Simulation summary

With r2SCAN+D3(BJ)-ATM, we obtain for Cu incorporated on the Zn sublattice (CuZn) in orthorhombic CdZnSeTe (Pmn2<sub>1</sub>) (1 in 8) an energy of substitution of 1.5 eV. Calculations on tetragonal TaNb<sub>4</sub>Ge<sub>3</sub> (I4/mcm) with DFT (r2SCAN) yield a mean density of states in a window of roughly ±0.4 eV centred on E<sub>F</sub> of 0.503 states/eV per atom. Calculations on Hf3NbRh12 (Im-3m) with TM (remark: doubtful: it includes the strain energy of another functional's geometry) yield a mixing enthalpy with respect to Pm-3m NbRh<sub>3</sub> and Pm-3m HfRh<sub>3</sub> of -7.242 meV/atom. Calculations on a neutral vacant Mn site (VMn) in cubic Mn<sub>2</sub>FeGa (Fm-3m) (32-atom cell, from the pure elements) with DFT (PBEsol) yield a defect formation energy of 1.0 eV. Calculations on Ga incorporated on the Si sublattice (GaSi) (5-fold site) in orthorhombic La<sub>2</sub>ScPd<sub>4</sub>Si<sub>3</sub> (C222) (1 in 9) with hybrid DFT (HSE06) yield a mean density of states in a window of roughly ±0.4 eV centred on E<sub>F</sub> of 0.482 states/eV per atom. Calculations on monoclinic Ag<sub>5</sub>Cu (010) (Cm) (4.2 Å film) with hybrid DFT (HSE06) (remark: doubtful) yield a mean density of states in a window of roughly ±0.2 eV centred on E<sub>F</sub> of 0.196 states/eV per atom. Calculations on a sheet of TaPtSe3Te (Cm) (3 layers) with r2SCAN+D3(BJ) yield an average nearest-neighbour interatomic distance of 2.543 angstrom, a vertical distance between the top and bottom atoms of 16.14 angstrom and a mean spacing of neighbouring layers of 6.317 angstrom. Calculations on a 2D sheet of monoclinic WMoVSe<sub>6</sub> (Cm) (2 layers) with r2SCAN+D3(BJ) yield an E<sub>vac</sub> − E<sub>VBM</sub> of 5.3 eV. Calculations on the (010) surface of Ca2PtP (Amm2) (8.6 Å film) with DFT (LDA) (remark: doubtful: it includes the strain energy of another functional's geometry) yield a γ<sub>surf</sub> of 1.0 J/m^2. Calculations on tetragonal Ca<sub>4</sub>Au<sub>5</sub>In (110) (P4/mmm) (10.1 Å film) with DFT (PBEsol) yield a γ<sub>surf</sub> of 0.7 J/m^2. With DFT (r2SCAN), we obtain for Au incorporated on the Pt sublattice (AuPt) (site 2 of 3) in tetragonal Pt<sub>3</sub>Al (P4/mbm) (1 in 24) an a of 5.477 angstrom, a unit-cell parameter c of 7.903 angstrom, an average distance from the impurity site to the 13 nearest atoms of 2.849 angstrom and an atomic volume change ΔΩ/Ω<sub>0</sub> of 0.453 %. With hybrid DFT (HSE06), we obtain for hexagonal VRh<sub>3</sub> (0001) (P6<sub>3</sub>/mmc) (8.5 Å film) a mean density of states in a window of roughly ±0.2 eV centred on E<sub>F</sub> of 0.875 states/eV per atom. Calculations on a sheet of NaAlP2Se6 (C2) (3 layers) with DFT (LDA) yield an E<sub>vac</sub> − E<sub>VBM</sub> of 6.2 eV. Calculations on a neutral Ga vacancy (next to 1 In, 1 P and 2 Sb) in In3Ga3P4Sb2 (P1) (36-atom cell, from the pure elements) with MACE-MPA-0 (machine-learned potential) yield a defect formation energy of 1.0 eV. With hybrid DFT (HSE06), we obtain for Ti3Au4Al (I4/mmm) a mean density of states in a window of roughly ±0.2 eV centred on E<sub>F</sub> of 0.388 states/eV per atom, a near-E<sub>F</sub> spin polarization of 8.18 % and a highest spin moment of any atom of 0.940 μB. With DFT (PBEsol), we obtain for a 2D sheet of ScPS<sub>4</sub> an electron affinity of 4.6 eV. With hybrid DFT (HSE06), we obtain for Sn incorporated on the Ge sublattice (SnGe) in monoclinic GeCu<sub>2</sub>O<sub>4</sub> (C2/c) (1 in 4) a calculated largest energy gap near the Fermi level of 3.142 eV, a calculated E<sub>gap</sub> (HOMO-LUMO) of 3.142 eV, a total magnetization of the cell of 0.000 μB and a highest spin moment of any atom of 0.766 μB. With SevenNet-l3i5 (machine-learned potential), we obtain for monoclinic Co<sub>2</sub>PtNi<sub>8</sub> (C2/m) a lowest ω<sub>opt</sub>(Γ) (< 0 if imaginary) of 115.3 cm-1. Calculations on a 2D sheet of tetragonal Ni<sub>5</sub>AlSe<sub>2</sub> (I4/mmm) (1 layer) with HSE06+D3(BJ) yield a mean density of states in a window of roughly ±0.2 eV centred on E<sub>F</sub> of 0.261 states/eV per atom. Calculations on monoclinic La<sub>2</sub>YIn<sub>3</sub>Te<sub>6</sub> (C2/m) with hybrid DFT (HSE06) yield an a of 7.887 angstrom, a cell length b of 13.65 angstrom, a unit-cell parameter c of 8.513 angstrom, a density ρ of 5.626 g/cm³, an average nearest-neighbour interatomic distance of 3.209 angstrom and a conventional-cell β of 108.0 deg. Calculations on tetragonal La<sub>2</sub>Rh<sub>2</sub>Pd (100) (P4/mbm) (7.4 Å film) with DFT (r2SCAN) yield a γ<sub>surf</sub> of 1.2 J/m^2. With AM05, we obtain for Ta incorporated on the Zr sublattice (TaZr) in cubic Zr<sub>3</sub>Zn<sub>3</sub>N (Fd-3m) (1 in 12) (remark: doubtful: it includes the strain energy of another functional's geometry) an energy of substitution of 0.8 eV. Calculations on a neutral vacant Mo site (VMo) (site 2 of 2) in orthorhombic Mo<sub>2</sub>IrRh (Pmm2) (32-atom cell, from the pure elements) with r2SCAN+SOC yield a defect formation energy of 3.0 eV. With DSH, we obtain for InGa2Al5N8 (P-4m2) a calculated largest energy gap near the Fermi level of 4.374 eV and a calculated E<sub>gap</sub> (HOMO-LUMO) of 4.374 eV. Calculations on cubic Cs<sub>2</sub>RbCrF<sub>6</sub> (Fm-3m) with vdW-DF yield a highest spin moment of any atom of 2.727 μB. Calculations on the (110) surface of NaCuC2 (P4/mmm) (15.8 Å film) with hybrid DFT (HSE06) yield an E<sub>vac</sub> − E<sub>VBM</sub> of 6.0 eV. With HISS, we obtain for the (110) surface of WMn2Si (Fm-3m) (4.1 Å film) (remark: doubtful: it includes the strain energy of another functional's geometry) a γ<sub>surf</sub> of 1.4 J/m^2. With PET-OMat-S (machine-learned potential), we obtain for Hf6AlAs2 (P-62m) an incompressibility of 128 GPa. Calculations on P substituting for Se in AgZn2GaSe4 (I-42m) (1 in 16) with hybrid DFT (HSE06) (remark: doubtful: it includes the strain energy of another functional's geometry) yield an energy of substitution of 2.1 eV. With DFT (r2SCAN), we obtain for UAgCu4 (F-43m) (remark: not the ground state; doubtful: the cell isn't fully relaxed) a mean density of states in a window of roughly ±0.4 eV centred on E<sub>F</sub> of 0.701 states/eV per atom, a near-E<sub>F</sub> spin polarization of 36.54 % and a highest spin moment of any atom of 2.196 μB. Calculations on Ga substituting for Al (site 1 of 2) in MnAl3 (I4/mmm) (1 in 27) with DFT (r2SCAN) yield an energy of substitution of 0.2 eV. With DFT (PBEsol), we obtain for tetragonal IrCo<sub>8</sub> (001) (I4/mmm) (3.5 Å film) (remark: doubtful) a mean density of states in a window of roughly ±0.2 eV centred on E<sub>F</sub> of 1.421 states/eV per atom and a near-E<sub>F</sub> spin polarization of -50.71 %.